With TM, we obtain for a thin (10-10)-oriented layer of Hf2Ni4ZnIn (about 7 Å thick) a work function Φ of 4.06 eV.
With PBEsol, we obtain for a (001)-oriented LaNi4In6 surface in I-42m (9.5 Å film) a work function Φ of 4.33 eV.
Calculations on the (010) surface of YAsS in Pnma (9.4 Å film) with PBEsol (remark: doubtful) yield a work function Φ of 4.52 eV.
Calculations on a (100)-oriented Ti6CoCu surface in I4/mmm (10.5 Å film) with LDA yield a work function Φ of 3.55 eV.